crystal & space group & theory & enthalpy of formation [eV/atom] \\
\hline
MgIrNi2C & P4/mmm & PET-OMat-S (machine-learned potential) & -0.15 \\